We ran DFT (r2SCAN) on Nb on Mo's site in amorphous Mo2C (mean over sites) (remark: not checked against measurements; a learned potential made the glass; sites were chosen for an easy hop of the host's atom) and found that its vacancy binding energy, E_b, with a neighbouring Mo vacancy (positive if attractive) is 0.13 eV, its E_m into a neighbouring V_Mo is 0.82 eV and its vacancy-hop activation energy relative to Mo self-diffusion (migration barrier difference minus binding energy) is -0.36 eV. We ran harmonic transition-state theory on r²SCAN+rVV10//rev-vdW-DF2 on the reaction Ir(EtCp)(cod)* → Ir(EtCp)* + cod* on Ir(211) precovered with 7.7 NH per nm² (1.82 nm² cell, cod: 1,5-cyclooctadiene) (remark: the same calculation in rev-vdW-DF2 missed its lab check on clean surfaces' barriers; an adsorbed state may be short-lived; the path may rise further; only an estimate, as no saddle converged; may be too fast, as any rise to the separated fragments isn't counted) and found that its log10(k_1/s⁻¹), forward step, T = 200 °C is -12.9, its log10(k_1/s⁻¹), forward step, T = 300 °C is -8.3 and its log10(k_1/s⁻¹), forward step, T = 400 °C is -5.1. We ran DFT (PBEsol) on an isolated Mg adatom at the B-type step (triangular microfacet) on Ru(0001) (remark: the same calculation in r2SCAN+rVV10 missed its lab check on barriers) and found that its energy barrier for adatom hops across the upper terrace is 0.070 eV, its diffusion barrier for hopping along the lower step edge is 0.281 eV, its downhill hopping barrier across the step, from the upper edge is 0.644 eV and its step-edge (Ehrlich–Schwoebel) barrier for interlayer hopping, descent saddle minus terrace saddle is 0.716 eV. We ran DFT (r2SCAN) on (111) cleavage through a layer of substitutional Si on Co sites in CoSi2 (Fm-3m) (fluorite-type structure, 2.05 Si per nm² or 1 per 4 primitive cells of the plane, neutral cell, cut between atomic planes 1.53 Å apart, with Si outermost on both sides) and found that its unrelaxed cleavage energy at full separation is 3.262 J m-2. When the prereaction complex for gas-phase formation of W(CH3O)4Cl and HCl from W(CH3O)3Cl2 and CH3OH by protonolysis (doublet) is calculated with ωB97X-D3(BJ), the W-Cl internuclear distance for the bond broken in going from reactants to products is 2.36 Å, the Mayer bond index of the W-Cl bond that the reaction cleaves is 0.92, the H-O internuclear distance for the bond broken in going from reactants to products is 0.97 Å, the Mayer bond index of the H-O bond that the reaction cleaves is 0.92, the d(W–O) for the bond formed by the reaction is 2.28 Å and the Mayer bond order of the new W–O bond made by the reaction is 0.33. We ran HISS + transition-state theory with r²SCAN prefactors on interstitial H in amorphous In-Ga-Mg oxide (In:Ga:Mg = 1:1:1) (154-atom sample no. 4) (remark: a learned potential made the glass; the activation energy is too high, to judge by measurements on In-Ga-Zn oxides) and found that its log10 of the defect diffusion coefficient in cm²/s for charge state +1 at 100 °C is -20.5, its log10 of the defect diffusion coefficient in cm²/s for charge state +1 at 200 °C is -16.3, its log10 of the defect diffusion coefficient in cm²/s for charge state +1 at 300 °C is -13.6 and its log10 of the defect diffusion coefficient in cm²/s for charge state +1 at 400 °C is -11.6. When the (001) surface of CuAl2 (I4/mcm) (C16 structure, 16.8 Å slab, relaxed in the 1×1 cell, cut between atomic planes 1.20 Å apart, with Cu outermost on one side and Al on the other, on the side cut with Cu outermost, for the Al atom 1.20 Å below the outermost atom) is calculated with DFT (r2SCAN), the atomic displacement along the outward surface normal from the bulk-truncated position is 0.21 Å, the in-plane displacement from the bulk position is 0.84 Å, the q_Bader is 1.13 e and the nearest Al–Cu separation is 2.398 Å. When the reaction MoH2Cp2* → MoH2(cyclo[CCHCHCHCH])(Cp)* + H* on Mo(110) is calculated with rev-vdW-DF2 (remark: this method puts whole depositions too far uphill; an adsorbate's ring lies on the surface, and has nearly left its metal), the ΔE_rxn (species adsorbed separately) is -0.73 eV. We ran RPBE on r²SCAN geometries on dissolved Ir in Ta2C (P-3m1) (rich limits set by the pure elements or spontaneous vacancies, ignoring other compounds) (remark: the same calculation in r2SCAN missed its lab check; this route is in doubt) and found that its Q (V_Ta mechanism, equilibrium, Ta-rich, from the most stable site) is 7.16 eV and its equilibrium activation energy for diffusion by the Ta vacancy mechanism, relative to its most stable site (C-rich limit) is 6.17 eV. When a Zr atom (bonded to 6 O at 2.00 to 2.40 Å and 1 Al at 3.20 Å; 2.0 Å from the defect's centre; 0.4 Å into the amorphous ZrO2 from the interface) at an O vacancy (charge +1; spin moment 1 μB; 0.5 Å into the amorphous Al2O3 from the interface) in a stack of amorphous ZrO2 on an amorphous Al2O3 substrate is calculated with r²SCAN ΔSCF on HSE06 geometries (remark: atoms' shifts narrowly missed their lab check; one small model of the interface; the mean of any spin-split line), the core-level shift (CLS) of Zr 3d from its mean binding energy inside the pristine (defect-free) amorphous ZrO2 is 0.12 eV. When a free-standing (111) film of 6 cation layers cut from monoclinic (P21/c) Hf0.5Zr0.5O2 (Hf and Zr in alternate planes, bare, doped with 1 Si for Hf per 49 Å² cell, dopants in the middle layers) is calculated with one-shot HSE06 on r²SCAN+rVV10 orbitals and geometries (remark: not checked against measurements), the solution energy with α-cristobalite consumed and monoclinic HfO2 released is 2.265 eV per Si. We ran DFT (PBEsol) on wurtzite GaN with Ca on 4.17% of the cation sites and Sn on 4.17% of the cation sites (stress-free, one quasi-random Ga44Ca2Sn2N48 cell) (remark: not checked against measurements) and found that its low-frequency dielectric constant for E ⊥ c, clamped cell is 10.49 and its c-axis static dielectric constant, strain-clamped is 11.69. We ran PBEsol on r²SCAN geometries on substitutional chromium on the silicon site (CrSi) in Pd2Si (P-62m) (the lowest of the inequivalent sites, rich limits set by the pure elements or spontaneous vacancies, ignoring other compounds) (remark: not checked against measurements) and found that its solution energy of Cr under Pd-rich conditions, relative to bulk Cr is 0.68 eV and its solution energy of Cr under Si-rich conditions, relative to bulk Cr is 2.98 eV. We ran hybrid DFT (HSE06) on antisite indium on the phosphorus sublattice (InP) in InP (charge +1, spin 3/2, about Td symmetry, nucleus: In with 4 In at 2.84 to 2.85 Å, part of the defect and with the most spin) (remark: the isotropic part lacks core polarization) and found that its A_iso(¹¹⁵In) is -233 MHz and its ¹¹⁵In dipolar hyperfine coupling T (A∥ = A_iso + 2T) is 0.00 MHz. We ran r²SCAN with HSE06 band edges on interstitial Si in rhombohedral LaAlO3 (R-3c) (remark: r2SCAN misplaces the host's 4f levels; a lower state may be missing; the host's gap may be too narrow) and found that its trap level E_t − E_v (2+/+) is 4.13 eV, its trap depth E_c − E_t (2+/+) is 1.19 eV, its trap level E_t − E_v (+/0) is 4.49 eV and its trap depth E_c − E_t (+/0) is 0.83 eV. We ran DFT (PBEsol) on a 5-atom Bi cluster on bare β-Si3N4(0001) (lowest form found, unreacted with the surface) (remark: the same calculation in r2SCAN+rVV10 missed its lab check; the surface is metastable, as it has a lower form) and found that its per-atom dissociation energy of the supported cluster into isolated adatoms is 0.68 eV, its adatom detachment energy (one atom, final state an isolated adatom) is 0.12 eV, its average binding energy per atom of the supported cluster, free-atom reference (positive = bound) is 3.76 eV and its fragmentation energy into adsorbed clusters of 3 and 2 atoms is -0.16 eV. We ran r²SCAN on HSE06 geometries on Sb on La's site in hexagonal La2O3 (P-3m1) (charge +1, spin 1/2, about C3v symmetry, nucleus: La with 7 O at 2.34 to 2.66 Å, 3.65 Å from the atom with the most spin, mean of 3 alike) (remark: this charge is never the stable one; the isotropic part lacks core polarization) and found that its isotropic HFCC for lanthanum-139 is 8.77 MHz and its ¹³⁹La dipolar hyperfine term A_dip (A∥ = A_iso + 2A_dip) is 0.91 MHz. We ran DD-PBE0 on HSE06 geometries on substitutional chromium on the zirconium site (CrZr) in baddeleyite (ZrO2) (charge +1, spin 1/2, about C1 symmetry, nucleus: O with 1 Cr at 2.04 Å and 3 Zr at 2.19 to 2.34 Å, 2.04 Å from the atom with the most spin) and found that its ¹⁷O hyperfine coupling (A_xx + A_yy + A_zz)/3 is 0.84 MHz, its ¹⁷O anisotropic hfi parameter (A∥ − a)/2 is 3.89 MHz, its ¹⁷O quadrupole coupling constant is -2.94 MHz and its Voronoi spin population of the atom is -0.001 electrons. We ran HSE06 on r²SCAN geometries on an O atom (bonded to 1 In, 1 Ga and 1 Zn; 3.07 Å from the defect) at an O vacancy with one H 2.2 Å away (charge -1; as H on metal; the missing O was bonded to 1 Ga and 2 Zn; the metals nearest to the vacant site are Zn at 1.6 Å, Ga at 1.7 Å, Zn at 1.7 Å, Zn at 2.7 Å and Zn at 3.3 Å) in InGaZnO4 in the amorphous state (remark: such values missed their lab check; a learned potential made the glass; it may ionize in a larger cell; metals trap two of the electrons, and in HSE06 such forms are almost never as stable as charge +1) and found that its C_Q(¹⁷O) is 5.40 MHz. We ran rev-vdW-DF2//r²SCAN+rVV10 on the reaction Si-H* + Sn(NMe2)4 → Si-Sn(NMe2)3* + HNMe2 (ligand exchange on a hydrogen-ended surface) on H-terminated Si0.5Ge0.5(100)-(2×1) with one H per dimer atom (1.22 nm² cell) (remark: not checked against measurements; one random arrangement of the alloy) and found that its reactant adsorption energy (negative if bound) is -0.59 eV, its overall reaction energy, from separated reactants to separated products is -0.82 eV, its E_rxn at the most stable site found (separated products vs. separated reactants) is -1.14 eV and its pre-desorption reaction energy, from separated reactants to adsorbed products is -0.71 eV. When an O atom (of a hydroxyl; neighbours Ga at 1.84 Å (which has 4 O), Zn at 2.03 Å (4 O); H at 0.987 Å; 0.99 Å from the defect) at interstitial H (charge +1; as a hydroxyl; nearest metals Zn at 2.3 Å, Zn at 2.4 Å, Zn at 2.4 Å, Ga at 2.6 Å and Zn at 3.1 Å) in amorphous Ga-Zn oxide (Ga:Zn = 1:5) is calculated with r²SCAN ΔSCF (remark: a learned potential made the glass; includes a lasting rearrangement of the glass; without the cell's charged background, about 0.2 eV higher per unit of positive charge), the O 1s core-level shift (CLS) from the mean O binding energy in the pristine film is 1.18 eV. When an O atom (bonded to 3 Ga; 2.82 Å from the defect) at an O vacancy holding one H (charge -1; as H on metal; the missing O was bonded to 3 Ga; nearest metals Ga at 1.8 Å, Ga at 1.8 Å, Ga at 2.6 Å, Ga at 3.4 Å and Ga at 3.5 Å) in amorphous InGaO_x (In/Ga = 1/5) is calculated with HSE06 on r²SCAN geometries (remark: such values missed their lab check; a learned potential made the glass; metals trap two of the electrons, and in HSE06 such forms are almost never as stable as charge +1; includes a lasting rearrangement of the glass), the C_Q(¹⁷O) is 5.69 MHz. We ran hybrid DFT (HSE06) on a nitrogen–nitrogen defect pair (NS–NS) in 2H-WS2 (2H polytype, at the measured lattice, charge 0, Cs symmetry, local vibrational mode: the 3rd highest of 8, shared by the defect's N and N) and found that its harmonic frequency ω is 620 cm^-1. We ran hybrid DFT (HSE06) on a magnesium–nitrogen defect pair (MgAl–NO) in theta-Al2O3 (C2/m) (charge +1, spin 1/2, on the O site with 3 Al at a mean 1.83 Å and the Al site with 6 O at a mean 1.93 Å, about C1 symmetry) and found that its summed spin population Σρ(Al) is 0.01 electrons, its summed spin population Σρ(Mg) is 0.01 electrons, its summed spin population Σρ(N) is 0.72 electrons and its summed spin population Σρ(O) is 0.27 electrons. We ran hybrid DFT (HSE06) on a single O2 molecule in an interstitial position in amorphous 2:1 Ga-Zn oxide (Fermi level at the conduction band minimum, against O2 gas) (remark: a learned potential made the glass; not checked against measurements, and a related check on crystals missed; without dispersion) and found that its σ(E_f) across void-adjacent sites for q = 0 is 0.35 eV, its σ(E_f) across void-adjacent sites for q = -1 is 0.32 eV and its σ(E_f) across void-adjacent sites for q = -2 is 0.49 eV. When one CH4 molecule in TiSi2O6 in the amorphous state (at one cell's bottleneck, in a ring of 3 Ti, 4 Si and 7 O atoms, centred 2.17 Å from the nearest atom of the undisturbed glass, closest contact H to O 2.09 Å) is calculated with r²SCAN on r²SCAN+rVV10 geometries (remark: not checked against measurements; a learned potential made the glass), the percolation barrier for permeation through the glass, measured from the free gas is 2.18 eV. When Al on Si's site next to F on O's site in HfSiO4 (I41/amd) (charge +1, spin 1/2, about C1 symmetry, nucleus: Hf with 8 O at 2.05 to 2.29 Å, 2.2 Å from the atom with the most spin) is calculated with PBEsol on HSE06 geometries, the Voronoi spin population of the atom is -0.007 electrons. When substitutional arsenic on the aluminum site (AsAl) in AlN (charge -1, 1 unpaired electron) is calculated with DFT (r2SCAN), the As–N interatomic distance (2 closest N neighbours) is 1.96 Å, the As–N stretching force constant for the 2 nearest N neighbors is 8.1 eV/Å², the interatomic distance r(As–N) to the 3rd closest N atom is 2.49 Å, the spring constant for stretching between arsenic and the 3rd closest nitrogen atom is 2.7 eV/Å², the distance between As and its 4th closest N neighbour is 2.54 Å and the spring constant along the line from arsenic to the 4th closest nitrogen atom is 0.9 eV/Å². When an aluminum–oxygen defect pair (Al_Si–O_i) in 4H-SiC (in its lowest form at each charge) is calculated with DD-r²SCAN (remark: not checked against measurements), the defect relaxation volume for q = 0 is 13.0 Å³, the slope of the defect formation energy versus biaxial strain in the (001) plane (tensile positive) for charge state 0 is -299 meV/%, the strain derivative of the defect formation energy for uniaxial stress along [100] (tensile strain positive), charge state 0, minimum over defect orientations is -145 meV/% and the rate of change of the formation energy with uniaxial-stress tensile strain along [100], q = 0, highest value over orientations is -68 meV/%. When perovskite CaTiO3:K,Ta with 1 K_Ca and 1 Ta_Ti per 8 formula units (one quasi-random cell, stress-free, space group P1) is calculated with r²SCAN+rVV10 (remark: not checked against measurements), the avg. bond distance for Ca is 2.490 Å, the min. Ca bond length is 2.336 Å, the effective number of neighbours coordinating calcium is 8, the maximum Ca displacement from the ideal position is 0.30 Å, the avg. bond distance for K is 2.692 Å and the min. K bond length is 2.492 Å. We ran optB88-vdW//rev-vdW-DF2 on the reaction RhCp(CO)2* → Rh(cyclo[CCHCHCHCH])(CO)2* + H* on Rh(111) precovered with 7.6 CO per nm² (1.57 nm² cell) (remark: the same calculation in rev-vdW-DF2 missed its lab check on clean surfaces' barriers) and found that its energy barrier for the surface reaction from the adsorbed initial state is 1.32 eV, its transition-state energy referenced to the vapour-phase reactant is -1.59 eV and its ΔE_TS relative to the clean surface (gas-phase reference for both) is 0.84 eV. When the reaction NiCp(NO)* → Ni(cyclo[CCHCHCHCH])(NO)* + H* on Ni-terminated δ-Ni2Si(100) (axes b < a < c) precovered with 4.8 I per nm² (1.05 nm² cell) is calculated with RPBE//rev-vdW-DF2 (remark: it binds differently on the clean surface), the ΔE_TS relative to the clean surface (gas-phase reference for both) is 1.94 eV.